Calculated properties

compound & space group & functional & result \\
\hline
orthorhombic Li$_2$FeRhO$_4$ & Imma & r²SCAN+U & formation energy from the elements -1.72 eV per atom \\
Cu2SCl & P-4m2 & DFT-r2SCAN & formation energy from the elements -0.47 eV per atom \\
rhombohedral BeGaAsTe & R3m & r²SCAN+rVV10 & frequency of the lowest Γ-point optical mode 65 cm^-1; wavenumber of the highest vibrational mode at the Brillouin zone center with TO–LO splitting 546 cm^-1; highest principal value of the static permittivity tensor ε(0) 10.9 \\
trigonal ZnGaON & P3m1 & DFT-r2SCAN & ρ 5.93 g cm⁻³; energy above the convex hull of competing phases -9 meV atom⁻¹; atomisation energy per atom 4.14 eV per atom \\